Relaxed structures from a DFT study of these cases:
- atomic P on the Si-terminated PtSi(011) surface; axes b < a < c, 1.3 P atoms/nm²
- subsurface interstitial P under the Si-terminated PtSi(011) surface; axes b < a < c, 1.3 P atoms/nm²
- inward diffusion of P at the Si-terminated PtSi(011) surface; axes b < a < c, 1.3 P atoms/nm²
- outward diffusion of P at the Si-terminated PtSi(011) surface; axes b < a < c, 1.3 P atoms/nm²
- the transition state for diffusion of P into the Si-terminated PtSi(011) surface; axes b < a < c, 1.3 P atoms/nm²

They can include metastable forms, forms that only their symmetry keeps from distorting, and reference structures, such as a clean host or a free molecule. Many lattices were held, and may come from another functional. Learned potentials proposed many of the starting structures, and made any amorphous part.

A slab (1 P, 32 Pt and 32 Si atoms), relaxed in rev-vdW-DF2 with the first 20 atoms held:
65
Lattice="8.9815 0 0 -1.863 8.7861 0 0 0 24.9" pbc="T T F"
Si 0.197 2.176 5.5
Si 5.962 3.749 5.5
Si 3.756 6.569 5.5
Si 0.54 8.143 5.5
Pt 2.426 1.629 6.359
Pt 6.959 1.682 6.359
Pt 5.985 6.022 6.359
Pt 1.537 6.075 6.359
Pt -0.69 4.241 6.709
Pt 3.758 4.189 6.709
Pt -1.664 8.582 6.709
Pt 2.869 8.634 6.709
Si 4.755 2.121 7.567
Si 1.539 3.695 7.567
Si -0.667 6.514 7.567
Si 5.098 8.088 7.567
Si 1.659 0.991 8.597
Si 7.425 2.565 8.597
Si 5.218 5.384 8.597
Si 2.002 6.958 8.597
Pt 3.866 0.453 9.505
Pt 8.391 0.51 9.497
Pt 2.977 4.918 9.523
Pt 7.419 4.866 9.525
Pt 0.729 3.08 9.797
Pt 5.196 3.053 9.786
Pt -0.241 7.433 9.818
Pt 4.292 7.458 9.819
Si 6.159 0.952 10.6
Si 2.98 2.555 10.613
Si 0.753 5.356 10.644
Si 6.528 6.944 10.687
Si -0.14 1.414 11.718
Si 6.63 4.247 11.746
Si 3.438 5.831 11.744
Si 1.219 8.62 11.727
Pt -0.122 3.693 12.606
Pt 4.403 3.755 12.594
Pt -0.996 8.149 12.652
Pt 3.427 8.093 12.668
Pt 2.17 1.912 12.791
Pt 6.602 1.887 12.756
Pt 1.223 6.278 12.846
Pt 5.722 6.314 12.92
Si 4.396 1.44 13.743
Si 2.138 4.16 13.73
Si -0.979 5.827 13.736
Si 5.712 8.609 13.704
Si 1.31 0.311 14.913
Si 8.079 3.107 14.899
Si 4.799 4.664 14.899
Si 2.619 7.49 14.963
Pt 1.373 2.619 15.622
Pt 5.78 2.566 15.564
Pt 4.898 6.943 15.683
Pt 0.35 6.964 15.7
Pt 8.025 0.82 15.798
Pt 2.556 5.174 15.834
Pt 7.111 5.157 15.824
Pt 3.534 0.799 15.909
Si 5.79 0.343 16.725
Si 7.151 7.485 16.663
Si 3.576 3.116 16.805
Si 0.349 4.617 16.829
P 5.36 7.923 18.034

A slab (1 P, 32 Pt and 32 Si atoms), relaxed in rev-vdW-DF2 with the first 20 atoms held:
65
Lattice="8.9815 0 0 -1.863 8.7861 0 0 0 24.9" pbc="T T F"
Si 0.197 2.176 5.5
Si 5.962 3.749 5.5
Si 3.756 6.569 5.5
Si 0.54 8.143 5.5
Pt 2.426 1.629 6.359
Pt 6.959 1.682 6.359
Pt 5.985 6.022 6.359
Pt 1.537 6.075 6.359
Pt -0.69 4.241 6.709
Pt 3.758 4.189 6.709
Pt -1.664 8.582 6.709
Pt 2.869 8.634 6.709
Si 4.755 2.121 7.567
Si 1.539 3.695 7.567
Si -0.667 6.514 7.567
Si 5.098 8.088 7.567
Si 1.659 0.991 8.597
Si 7.425 2.565 8.597
Si 5.218 5.384 8.597
Si 2.002 6.958 8.597
Pt 3.858 0.467 9.508
Pt 8.402 0.526 9.52
Pt 2.965 4.907 9.505
Pt 7.43 4.857 9.511
Pt 5.192 3.039 9.792
Pt 0.736 3.079 9.823
Pt -0.228 7.442 9.802
Pt 4.287 7.465 9.786
Si 6.173 0.956 10.626
Si 0.741 5.352 10.649
Si 6.531 6.942 10.63
Si 2.975 2.551 10.66
Si -0.126 1.442 11.74
Si 6.654 4.234 11.738
Si 3.407 5.817 11.727
Si 1.197 8.639 11.732
Pt 4.415 3.75 12.573
Pt 3.44 8.109 12.557
Pt -1.026 8.159 12.609
Pt -0.127 3.7 12.692
Pt 6.638 1.879 12.82
Pt 1.196 6.293 12.839
Pt 5.73 6.299 12.818
Pt 2.166 1.919 12.873
Si 4.422 1.457 13.722
Si 5.682 8.549 13.736
Si 2.161 4.198 13.78
Si -1.014 5.834 13.76
Si 2.579 7.503 14.823
Si 1.203 0.297 14.934
Si 7.961 3.079 14.94
Si 4.77 4.672 14.885
Pt 5.695 2.544 15.642
Pt 4.826 7.007 15.593
Pt 1.254 2.642 15.681
Pt 0.341 6.978 15.652
Pt 3.475 0.798 15.796
Pt 7.934 0.769 15.846
Pt 7.025 5.188 15.849
Pt 2.601 5.184 15.926
Si 5.697 0.213 16.795
Si 3.511 3.073 16.753
Si 7.058 7.463 16.786
Si 0.199 4.548 16.899
P 1.368 6.216 17.793

A slab (1 P, 32 Pt and 32 Si atoms), relaxed in rev-vdW-DF2 with the first 20 atoms held:
65
Lattice="8.9815 0 0 -1.863 8.7861 0 0 0 24.9" pbc="T T F"
Si 0.197 2.176 5.5
Si 5.962 3.749 5.5
Si 3.756 6.569 5.5
Si 0.54 8.143 5.5
Pt 2.426 1.629 6.359
Pt 6.959 1.682 6.359
Pt 5.985 6.022 6.359
Pt 1.537 6.075 6.359
Pt -0.69 4.241 6.709
Pt 3.758 4.189 6.709
Pt -1.664 8.582 6.709
Pt 2.869 8.634 6.709
Si 4.755 2.121 7.567
Si 1.539 3.695 7.567
Si -0.667 6.514 7.567
Si 5.098 8.088 7.567
Si 1.659 0.991 8.597
Si 7.425 2.565 8.597
Si 5.218 5.384 8.597
Si 2.002 6.958 8.597
Pt 3.862 0.468 9.517
Pt 8.397 0.507 9.486
Pt 2.973 4.908 9.504
Pt 7.411 4.853 9.535
Pt 5.185 3.044 9.797
Pt 0.719 3.071 9.802
Pt -0.231 7.434 9.786
Pt 4.286 7.459 9.827
Si 6.17 0.951 10.605
Si 2.971 2.577 10.644
Si 0.745 5.347 10.625
Si 6.532 6.947 10.652
Si -0.128 1.446 11.712
Si 3.419 5.798 11.742
Si 1.215 8.632 11.735
Si 6.62 4.237 11.755
Pt -0.133 3.724 12.627
Pt -1.024 8.157 12.568
Pt 4.404 3.779 12.701
Pt 3.431 8.062 12.679
Pt 6.646 1.873 12.76
Pt 2.163 1.954 12.818
Pt 1.201 6.278 12.8
Pt 5.712 6.31 12.864
Si 4.403 1.402 13.671
Si -1.008 5.866 13.738
Si 5.681 8.567 13.738
Si 2.121 4.212 13.798
Si 1.187 0.32 14.863
Si 8.021 3.188 14.915
Si 4.783 4.824 14.992
Si 2.576 7.518 14.976
Pt 5.725 2.635 15.412
Pt 1.28 2.703 15.646
Pt 0.299 6.963 15.605
Pt 3.392 0.809 15.741
Pt 7.969 0.834 15.821
Pt 7.023 5.288 15.845
Pt 4.794 7.13 15.842
Pt 2.578 5.208 15.959
Si 5.688 0.561 16.786
Si 3.649 3.011 16.774
Si 0.286 4.714 16.786
Si 7.12 7.58 16.801
P 4.073 1.285 18.252

A slab (1 P, 32 Pt and 32 Si atoms), relaxed in rev-vdW-DF2 with the first 20 atoms held:
65
Lattice="8.9815 0 0 -1.863 8.7861 0 0 0 24.9" pbc="T T F"
Si 0.197 2.176 5.5
Si 5.962 3.749 5.5
Si 3.756 6.569 5.5
Si 0.54 8.143 5.5
Pt 2.426 1.629 6.359
Pt 6.959 1.682 6.359
Pt 5.985 6.022 6.359
Pt 1.537 6.075 6.359
Pt -0.69 4.241 6.709
Pt 3.758 4.189 6.709
Pt -1.664 8.582 6.709
Pt 2.869 8.634 6.709
Si 4.755 2.121 7.567
Si 1.539 3.695 7.567
Si -0.667 6.514 7.567
Si 5.098 8.088 7.567
Si 1.659 0.991 8.597
Si 7.425 2.565 8.597
Si 5.218 5.384 8.597
Si 2.002 6.958 8.597
Pt 3.877 0.462 9.529
Pt 8.385 0.53 9.501
Pt 2.968 4.914 9.493
Pt 7.409 4.84 9.591
Pt -0.223 7.425 9.718
Pt 5.178 3.048 9.776
Pt 0.713 3.068 9.842
Pt 4.296 7.468 9.835
Si 6.151 0.959 10.637
Si 0.728 5.344 10.61
Si 2.974 2.58 10.652
Si 6.524 6.928 10.666
Si 3.383 5.846 11.744
Si 1.209 8.691 11.744
Si -0.165 1.552 11.76
Si 6.619 4.216 11.807
Pt -1.148 8.184 12.317
Pt 4.343 3.755 12.628
Pt 1.17 6.338 12.718
Pt 6.578 1.893 12.779
Pt 3.406 8.109 12.777
Pt 2.13 1.922 12.883
Pt 5.675 6.292 12.906
Pt -0.151 3.752 12.963
Si 5.746 8.622 13.733
Si 2.126 4.253 13.822
Si 4.388 1.46 13.871
Si 7.735 5.682 13.961
P 0.045 7.403 14.621
Si 4.868 4.676 14.916
Si 1.483 0.828 14.956
Si 2.672 7.524 15.123
Si 8.181 3.124 15.256
Pt 5.875 2.531 15.637
Pt 4.965 7.049 15.707
Pt 8.202 0.731 15.896
Pt 2.751 5.163 15.937
Pt 3.663 0.892 16.133
Pt 6.982 5.112 16.147
Pt 1.353 2.772 16.385
Si 5.934 0.29 16.835
Pt 0.853 7.053 16.792
Si 7.386 7.412 16.792
Si 3.785 3.171 16.938
Si 0.264 4.8 17.1

A slab (1 P, 32 Pt and 32 Si atoms), relaxed in rev-vdW-DF2 with the first 20 atoms held:
65
Lattice="8.9815 0 0 -1.863 8.7861 0 0 0 24.9" pbc="T T F"
Si 0.197 2.176 5.5
Si 5.962 3.749 5.5
Si 3.756 6.569 5.5
Si 0.54 8.143 5.5
Pt 2.426 1.629 6.359
Pt 6.959 1.682 6.359
Pt 5.985 6.022 6.359
Pt 1.537 6.075 6.359
Pt -0.69 4.241 6.709
Pt 3.758 4.189 6.709
Pt -1.664 8.582 6.709
Pt 2.869 8.634 6.709
Si 4.755 2.121 7.567
Si 1.539 3.695 7.567
Si -0.667 6.514 7.567
Si 5.098 8.088 7.567
Si 1.659 0.991 8.597
Si 7.425 2.565 8.597
Si 5.218 5.384 8.597
Si 2.002 6.958 8.597
Pt 3.866 0.466 9.501
Pt 8.397 0.525 9.522
Pt 7.42 4.849 9.519
Pt 2.978 4.914 9.485
Pt 5.187 3.042 9.797
Pt 0.733 3.072 9.81
Pt -0.23 7.43 9.805
Pt 4.297 7.478 9.808
Si 2.975 2.552 10.631
Si 0.751 5.343 10.638
Si 6.536 6.942 10.643
Si 6.17 0.963 10.659
Si 6.619 4.205 11.74
Si 3.427 5.804 11.714
Si 1.197 8.614 11.714
Si -0.179 1.406 11.762
Pt -0.155 3.692 12.613
Pt 4.397 3.712 12.603
Pt -1.01 8.128 12.63
Pt 3.403 8.068 12.622
Pt 2.109 1.917 12.797
Pt 1.227 6.235 12.821
Pt 5.727 6.304 12.847
Pt 6.564 1.826 12.897
Si 4.311 1.372 13.701
Si 2.177 4.182 13.795
Si -1.002 5.853 13.785
Si 5.734 8.542 13.808
Si 4.786 4.85 14.748
Si 1.389 0.241 14.926
Si 8.199 3.385 14.942
Si 2.637 7.6 14.966
P 6.473 2.109 15.427
Pt 1.315 2.566 15.576
Pt 0.453 6.898 15.598
Pt 4.857 7.071 15.663
Pt 3.618 0.964 15.936
Pt 2.653 5.151 15.946
Pt 8.24 0.565 16.005
Pt 7.063 5.283 15.953
Pt 4.999 3.438 16.54
Si 0.39 4.709 16.947
Si 5.762 0.162 16.973
Si 7.388 7.439 16.967
Si 2.831 2.986 17.38

A slab (1 P, 32 Pt and 32 Si atoms), relaxed in rev-vdW-DF2 with the first 20 atoms held:
65
Lattice="8.9815 0 0 -1.863 8.7861 0 0 0 24.9" pbc="T T F"
Si 0.197 2.176 5.5
Si 5.962 3.749 5.5
Si 3.756 6.569 5.5
Si 0.54 8.143 5.5
Pt 2.426 1.629 6.359
Pt 6.959 1.682 6.359
Pt 5.985 6.022 6.359
Pt 1.537 6.075 6.359
Pt -0.69 4.241 6.709
Pt 3.758 4.189 6.709
Pt -1.664 8.582 6.709
Pt 2.869 8.634 6.709
Si 4.755 2.121 7.567
Si 1.539 3.695 7.567
Si -0.667 6.514 7.567
Si 5.098 8.088 7.567
Si 1.659 0.991 8.597
Si 7.425 2.565 8.597
Si 5.218 5.384 8.597
Si 2.002 6.958 8.597
Pt 3.861 0.469 9.499
Pt 8.412 0.535 9.52
Pt 7.402 4.892 9.542
Pt 2.984 4.926 9.559
Pt 5.225 3.02 9.736
Pt 0.711 3.137 9.807
Pt -0.193 7.41 9.822
Pt 4.29 7.493 9.783
Si 2.943 2.541 10.618
Si 6.544 6.983 10.645
Si 6.155 0.968 10.677
Si 0.775 5.358 10.81
Si -0.222 1.476 11.733
Si 3.444 5.946 11.738
Si 1.168 8.578 11.724
Si 6.568 4.314 11.77
Pt 4.328 3.685 12.33
Pt -1.094 8.159 12.601
Pt 3.418 8.251 12.607
Pt -0.212 3.788 12.723
Pt 2.045 1.788 12.789
Pt 5.717 6.41 12.817
Pt 6.588 1.948 12.867
Pt 1.298 6.404 13.043
Si 4.346 1.621 13.787
Si -1.021 5.949 13.783
Si 5.574 8.606 13.859
P 3.155 4.907 13.993
Si 1.539 3.489 14.341
Si 1.093 0.571 14.889
Si 7.808 3.359 15.065
Si 2.408 7.687 15.134
Pt 0.108 7.226 15.712
Pt 7.856 1.089 15.842
Pt 5.52 2.82 15.773
Si 4.483 5.051 15.808
Pt 3.273 1.098 15.87
Pt 6.856 5.488 15.855
Pt 4.709 7.415 15.97
Pt 0.997 2.909 16.47
Pt 2.241 5.629 16.619
Si 5.542 0.644 16.922
Si 7.016 7.848 16.874
Si -0.041 5.039 17.084
Si 3.309 3.283 17.164

A slab (1 P, 32 Pt and 32 Si atoms), relaxed in rev-vdW-DF2 with the first 20 atoms held:
65
Lattice="8.9815 0 0 -1.863 8.7861 0 0 0 24.9" pbc="T T F"
Si 0.197 2.176 5.5
Si 5.962 3.749 5.5
Si 3.756 6.569 5.5
Si 0.54 8.143 5.5
Pt 2.426 1.629 6.359
Pt 6.959 1.682 6.359
Pt 5.985 6.022 6.359
Pt 1.537 6.075 6.359
Pt -0.69 4.241 6.709
Pt 3.758 4.189 6.709
Pt -1.664 8.582 6.709
Pt 2.869 8.634 6.709
Si 4.755 2.121 7.567
Si 1.539 3.695 7.567
Si -0.667 6.514 7.567
Si 5.098 8.088 7.567
Si 1.659 0.991 8.597
Si 7.425 2.565 8.597
Si 5.218 5.384 8.597
Si 2.002 6.958 8.597
Pt 8.387 0.512 9.473
Pt 2.97 4.925 9.524
Pt 3.855 0.449 9.571
Pt 7.422 4.865 9.559
Pt 5.197 3.039 9.719
Pt 0.728 3.066 9.826
Pt -0.248 7.439 9.766
Pt 4.284 7.465 9.861
Si 6.157 0.965 10.6
Si 0.732 5.347 10.62
Si 2.96 2.532 10.668
Si 6.529 6.97 10.684
Si -0.165 1.469 11.717
Si 6.633 4.319 11.782
Si 3.39 5.954 11.778
Si 1.195 8.638 11.783
Pt 4.29 3.826 12.314
Pt -1.068 8.158 12.567
Pt 6.631 1.94 12.701
Pt -0.143 3.725 12.794
Pt 1.148 6.29 12.752
Pt 2.099 1.907 12.925
Pt 5.695 6.378 12.874
Pt 3.382 8.175 12.884
Si 2.184 4.226 13.745
Si -1.069 5.854 13.812
Si 5.689 8.655 13.791
Si 4.111 1.24 14.026
P 5.309 3.051 14.397
Si 1.304 0.304 14.874
Si 2.695 7.447 15.128
Si 8.147 3.14 15.157
Pt 0.391 6.932 15.558
Pt 1.435 2.583 15.813
Pt 8.131 0.794 15.905
Pt 2.625 5.14 15.913
Pt 4.958 7.07 15.86
Si 4.967 4.658 16.045
Pt 7.254 5.289 16.083
Pt 3.465 0.608 16.2
Pt 6.199 2.615 16.664
Si 0.482 4.689 16.934
Si 7.319 7.587 16.872
Si 5.806 0.288 16.957
Si 3.572 2.844 17.117

A slab (1 P, 32 Pt and 32 Si atoms), relaxed in rev-vdW-DF2 with the first 20 atoms held:
65
Lattice="8.9815 0 0 -1.863 8.7861 0 0 0 24.9" pbc="T T F"
Si 0.197 2.176 5.5
Si 5.962 3.749 5.5
Si 3.756 6.569 5.5
Si 0.54 8.143 5.5
Pt 2.426 1.629 6.359
Pt 6.959 1.682 6.359
Pt 5.985 6.022 6.359
Pt 1.537 6.075 6.359
Pt -0.69 4.241 6.709
Pt 3.758 4.189 6.709
Pt -1.664 8.582 6.709
Pt 2.869 8.634 6.709
Si 4.755 2.121 7.567
Si 1.539 3.695 7.567
Si -0.667 6.514 7.567
Si 5.098 8.088 7.567
Si 1.659 0.991 8.597
Si 7.425 2.565 8.597
Si 5.218 5.384 8.597
Si 2.002 6.958 8.597
Pt 3.855 0.459 9.547
Pt 8.398 0.517 9.516
Pt 2.964 4.903 9.474
Pt 7.421 4.859 9.539
Pt 5.194 3.039 9.746
Pt 0.729 3.07 9.824
Pt -0.243 7.435 9.79
Pt 4.285 7.465 9.822
Si 6.171 0.959 10.618
Si 0.744 5.351 10.611
Si 2.972 2.549 10.665
Si 6.528 6.957 10.683
Si -0.129 1.43 11.748
Si 6.63 4.235 11.749
Si 3.417 5.834 11.71
Si 1.221 8.618 11.765
Pt 4.344 3.703 12.453
Pt -1.025 8.163 12.643
Pt -0.138 3.688 12.673
Pt 3.457 8.082 12.681
Pt 6.616 1.892 12.785
Pt 1.187 6.28 12.763
Pt 2.178 1.881 12.92
Pt 5.735 6.28 12.887
Si 2.123 4.188 13.696
Si 4.448 1.451 13.752
Si -1 5.836 13.825
Si 5.706 8.578 13.757
P 4.865 4.808 14.803
Si 1.299 0.381 14.938
Si 8.114 3.195 14.99
Si 2.684 7.594 14.976
Pt 5.826 2.671 15.53
Pt 0.379 7.031 15.555
Pt 1.39 2.705 15.737
Pt 8.028 0.848 15.829
Pt 2.617 5.263 15.761
Pt 3.582 0.886 15.897
Pt 4.922 7.04 15.914
Pt 7.146 5.258 16.118
Si 5.818 0.405 16.833
Si 3.63 3.157 16.814
Si 0.448 4.77 16.832
Si 7.304 7.656 16.932
Si 5.127 5.022 17.57

A slab (1 P, 32 Pt and 32 Si atoms), relaxed in rev-vdW-DF2 with the first 20 atoms held:
65
Lattice="8.9815 0 0 -1.863 8.7861 0 0 0 24.9" pbc="T T F"
Si 0.197 2.176 5.5
Si 5.962 3.749 5.5
Si 3.756 6.569 5.5
Si 0.54 8.143 5.5
Pt 2.426 1.629 6.359
Pt 6.959 1.682 6.359
Pt 5.985 6.022 6.359
Pt 1.537 6.075 6.359
Pt -0.69 4.241 6.709
Pt 3.758 4.189 6.709
Pt -1.664 8.582 6.709
Pt 2.869 8.634 6.709
Si 4.755 2.121 7.567
Si 1.539 3.695 7.567
Si -0.667 6.514 7.567
Si 5.098 8.088 7.567
Si 1.659 0.991 8.597
Si 7.425 2.565 8.597
Si 5.218 5.384 8.597
Si 2.002 6.958 8.597
Pt 3.852 0.601 9.268
Pt 7.464 4.906 9.55
Pt 4.3 7.381 9.643
Pt 8.355 0.539 9.784
Pt 0.758 3.072 9.754
Pt 5.245 3.148 9.848
Pt 2.963 4.915 9.752
Pt -0.216 7.456 9.856
Si 3.017 2.546 10.654
Si 6.512 6.951 10.705
Si 0.762 5.357 10.779
Si 6.413 1.413 10.956
P 3.187 8.525 11.354
Si 1.017 8.458 11.747
Si 6.732 4.221 11.838
Si -0.011 1.412 11.988
Si 3.51 5.733 12.028
Pt 0.037 3.738 12.682
Pt 2.362 1.826 12.847
Pt 4.533 3.7 12.942
Pt 5.873 6.22 12.918
Pt 1.292 6.218 13.034
Pt -0.979 8.147 13.053
Pt 6.856 2.022 13.244
Pt 3.617 7.8 13.506
Si 2.22 4.066 13.942
Si -0.904 5.792 13.944
Si 4.589 1.329 14.032
Si 5.8 8.579 14.027
Si 8.111 3.087 15.15
Si 4.873 4.628 15.177
Si 1.346 0.263 15.261
Si 2.622 7.468 15.667
Pt 1.388 2.606 15.83
Pt 4.992 6.964 15.855
Pt 5.837 2.533 15.982
Pt 7.128 5.151 16.019
Pt 0.35 6.882 15.988
Pt 2.607 5.106 16.102
Pt 3.538 0.844 16.159
Pt 8.084 0.788 16.157
Si 3.649 3.11 17.082
Si 0.364 4.57 17.054
Si 7.139 7.448 17.053
Si 5.893 0.32 17.16

A slab (1 P, 32 Pt and 32 Si atoms), relaxed in rev-vdW-DF2 with the first 20 atoms held:
65
Lattice="8.9815 0 0 -1.863 8.7861 0 0 0 24.9" pbc="T T F"
Si 0.197 2.176 5.5
Si 5.962 3.749 5.5
Si 3.756 6.569 5.5
Si 0.54 8.143 5.5
Pt 2.426 1.629 6.359
Pt 6.959 1.682 6.359
Pt 5.985 6.022 6.359
Pt 1.537 6.075 6.359
Pt -0.69 4.241 6.709
Pt 3.758 4.189 6.709
Pt -1.664 8.582 6.709
Pt 2.869 8.634 6.709
Si 4.755 2.121 7.567
Si 1.539 3.695 7.567
Si -0.667 6.514 7.567
Si 5.098 8.088 7.567
Si 1.659 0.991 8.597
Si 7.425 2.565 8.597
Si 5.218 5.384 8.597
Si 2.002 6.958 8.597
Pt 2.905 4.875 9.339
Pt 8.416 0.546 9.54
Pt 3.877 0.412 9.692
Pt 7.341 4.795 9.691
Pt -0.236 7.427 9.738
Pt 4.39 7.491 9.721
Pt 5.082 3.032 9.778
Pt 0.727 3.019 9.906
Si 6.152 1.011 10.625
Si 0.655 5.324 10.611
Si 2.937 2.425 10.811
Si 6.611 6.941 10.811
Si 3.044 5.239 11.657
Si -0.159 1.413 11.81
Si 6.566 4.171 11.907
P 4.213 6.992 11.981
Si 1.262 8.594 11.973
Pt 4.338 3.588 12.715
Pt -1.075 8.113 12.663
Pt -0.208 3.646 12.835
Pt 1.162 6.21 12.791
Pt 6.613 1.777 12.856
Pt 2.072 1.829 13.094
Pt 5.901 6.103 13.321
Pt 3.124 8.276 13.523
Si 2.013 4.121 13.949
Si -0.812 5.9 14.047
Si 5.728 8.577 13.967
Si 4.342 1.64 14.202
Si 1.196 0.336 15.131
Si 7.898 3.128 15.07
Si 4.685 4.717 15.086
Si 2.398 7.556 15.648
Pt 4.774 7.112 15.801
Pt 1.176 2.68 15.895
Pt 5.66 2.646 15.989
Pt 2.436 5.191 16.033
Pt 6.947 5.237 16
Pt 7.917 0.875 16.06
Pt 0.156 6.967 16.077
Pt 3.326 0.931 16.295
Si 0.136 4.604 17.036
Si 6.92 7.543 17.041
Si 5.718 0.393 17.073
Si 3.417 3.212 17.143

A slab (1 P, 32 Pt and 32 Si atoms), relaxed in rev-vdW-DF2 with the first 20 atoms held:
65
Lattice="8.9815 0 0 -1.863 8.7861 0 0 0 24.9" pbc="T T F"
Si 0.197 2.176 5.5
Si 5.962 3.749 5.5
Si 3.756 6.569 5.5
Si 0.54 8.143 5.5
Pt 2.426 1.629 6.359
Pt 6.959 1.682 6.359
Pt 5.985 6.022 6.359
Pt 1.537 6.075 6.359
Pt -0.69 4.241 6.709
Pt 3.758 4.189 6.709
Pt -1.664 8.582 6.709
Pt 2.869 8.634 6.709
Si 4.755 2.121 7.567
Si 1.539 3.695 7.567
Si -0.667 6.514 7.567
Si 5.098 8.088 7.567
Si 1.659 0.991 8.597
Si 7.425 2.565 8.597
Si 5.218 5.384 8.597
Si 2.002 6.958 8.597
Pt 8.309 0.421 9.383
Pt 0.586 3.11 9.56
Pt 2.978 4.868 9.555
Pt 5.262 3.024 9.705
Pt 7.384 4.882 9.74
Pt -0.285 7.416 9.746
Pt 3.769 0.454 9.816
Pt 4.247 7.385 9.92
Si 6.116 0.907 10.638
Si 0.746 5.371 10.621
Si 3.163 2.655 10.817
Si 6.496 6.87 10.824
Si 8.666 0.864 11.684
P 1.147 2.469 11.795
Si 3.469 5.716 11.848
Si 6.758 4.121 11.981
Si 1.207 8.53 12.037
Pt -1.055 7.863 12.739
Pt 6.746 1.762 12.798
Pt 4.433 3.612 12.773
Pt 1.262 6.132 12.862
Pt 3.469 7.967 12.929
Pt 5.732 6.102 13.117
Pt -0.138 3.697 13.326
Pt 2.348 1.537 13.625
Si 4.682 1.373 14.038
Si 2.258 4.072 14.007
Si 5.713 8.417 13.978
Si -0.959 5.788 14.131
Si 4.862 4.62 15.168
Si 2.603 7.397 15.151
Si 1.24 0.196 15.304
Si 7.991 3.035 15.431
Pt 0.353 6.87 15.945
Pt 4.876 6.939 15.946
Pt 5.742 2.472 15.988
Pt 3.552 0.718 16.121
Pt 7.968 0.696 16.079
Pt 1.317 2.581 16.078
Pt 2.598 5.12 16.093
Pt 7.036 5.156 16.257
Si 5.721 0.119 17.07
Si 3.557 3.029 17.09
Si 0.354 4.636 17.096
Si 7.07 7.428 17.165

A slab (1 P, 32 Pt and 32 Si atoms), relaxed in rev-vdW-DF2 with the first 20 atoms held:
65
Lattice="8.9815 0 0 -1.863 8.7861 0 0 0 24.9" pbc="T T F"
Si 0.197 2.176 5.5
Si 5.962 3.749 5.5
Si 3.756 6.569 5.5
Si 0.54 8.143 5.5
Pt 2.426 1.629 6.359
Pt 6.959 1.682 6.359
Pt 5.985 6.022 6.359
Pt 1.537 6.075 6.359
Pt -0.69 4.241 6.709
Pt 3.758 4.189 6.709
Pt -1.664 8.582 6.709
Pt 2.869 8.634 6.709
Si 4.755 2.121 7.567
Si 1.539 3.695 7.567
Si -0.667 6.514 7.567
Si 5.098 8.088 7.567
Si 1.659 0.991 8.597
Si 7.425 2.565 8.597
Si 5.218 5.384 8.597
Si 2.002 6.958 8.597
Pt 8.372 0.504 9.443
Pt 3.874 0.472 9.53
Pt 7.413 4.845 9.546
Pt 2.969 4.93 9.518
Pt -0.215 7.433 9.735
Pt 5.185 3.043 9.796
Pt 0.727 3.051 9.906
Pt 4.298 7.469 9.853
Si 6.175 0.959 10.626
Si 2.965 2.579 10.618
Si 0.731 5.35 10.682
Si 6.531 6.926 10.66
Si -0.172 1.549 11.671
Si 1.231 8.571 11.725
Si 6.613 4.302 11.788
Si 3.413 5.883 11.752
Pt -1.124 8.126 12.353
Pt 6.614 1.961 12.722
Pt 4.332 3.858 12.677
P 2.85 1.852 12.841
Pt -0.178 3.933 12.799
Pt 1.238 6.384 12.815
Pt 3.499 8.129 12.752
Pt 5.742 6.319 12.932
Si -0.965 6.061 13.842
Si 5.819 8.677 13.79
Pt 0.845 1.582 13.928
Si 2.07 4.184 13.909
Si 4.677 1.398 14.064
Si 4.883 4.826 14.929
Si 2.653 7.65 15.037
Si 8.192 3.267 15.174
Pt 5.842 2.765 15.691
Pt 0.452 7.042 15.652
Pt 4.934 7.15 15.668
Pt 2.692 5.331 15.911
Pt 7.951 0.957 15.956
Pt 7.135 5.363 15.958
Si 1.353 0.395 16.053
Pt 3.662 0.978 16.206
Pt 1.473 2.841 16.293
Si 0.403 4.939 16.928
Si 5.875 0.318 16.987
Si 3.796 3.347 16.987
Si 6.954 7.518 17.111

A slab (1 P, 32 Pt and 32 Si atoms), relaxed in rev-vdW-DF2 with the first 20 atoms held:
65
Lattice="8.9815 0 0 -1.863 8.7861 0 0 0 24.9" pbc="T T F"
Si 0.197 2.176 5.5
Si 5.962 3.749 5.5
Si 3.756 6.569 5.5
Si 0.54 8.143 5.5
Pt 2.426 1.629 6.359
Pt 6.959 1.682 6.359
Pt 5.985 6.022 6.359
Pt 1.537 6.075 6.359
Pt -0.69 4.241 6.709
Pt 3.758 4.189 6.709
Pt -1.664 8.582 6.709
Pt 2.869 8.634 6.709
Si 4.755 2.121 7.567
Si 1.539 3.695 7.567
Si -0.667 6.514 7.567
Si 5.098 8.088 7.567
Si 1.659 0.991 8.597
Si 7.425 2.565 8.597
Si 5.218 5.384 8.597
Si 2.002 6.958 8.597
Pt 8.388 0.512 9.472
Pt 2.972 4.926 9.531
Pt 3.856 0.45 9.568
Pt 7.423 4.866 9.561
Pt 5.199 3.04 9.717
Pt 0.729 3.068 9.825
Pt -0.249 7.439 9.769
Pt 4.284 7.467 9.861
Si 6.157 0.966 10.598
Si 0.731 5.348 10.624
Si 2.961 2.532 10.66
Si 6.528 6.971 10.687
Si -0.169 1.468 11.717
Si 6.637 4.323 11.783
Si 3.388 5.963 11.78
Si 1.189 8.637 11.78
Pt 4.287 3.836 12.303
Pt -1.072 8.158 12.579
Pt 6.631 1.947 12.697
Pt -0.147 3.729 12.809
Pt 1.144 6.291 12.758
Pt 2.092 1.91 12.902
Pt 5.694 6.379 12.879
Pt 3.378 8.178 12.883
Si 2.182 4.227 13.744
Si -1.069 5.853 13.829
Si 5.683 8.658 13.788
Si 4.104 1.247 14.011
P 5.298 3.06 14.378
Si 1.3 0.297 14.889
Si 2.693 7.459 15.134
Si 8.106 3.128 15.175
Pt 0.394 6.94 15.577
Pt 1.414 2.578 15.767
Pt 8.112 0.779 15.909
Pt 2.609 5.137 15.918
Pt 4.956 7.05 15.852
Si 4.956 4.644 16.043
Pt 7.242 5.284 16.097
Pt 3.482 0.651 16.197
Pt 6.144 2.57 16.639
Si 0.471 4.681 16.936
Si 7.31 7.585 16.884
Si 5.814 0.235 16.983
Si 3.49 2.909 17.132
